DFT results

Task: estimate the PBEsol result for a neutral Ga vacancy (site 1 of 3) in Ga3Al3P5Sb (P3m1) (36-atom cell).
Answer: DOS within ~0.4 eV of E$_F$ 0.214 states/eV per atom